{"formula": "MgAl₂Se₄", "sg": "No. 164", "xc": "r2SCAN+rVV10", "remark": "the crystal is unstable", "decomposition energy for Se(s) loss [eV per Se atom]": 1.66}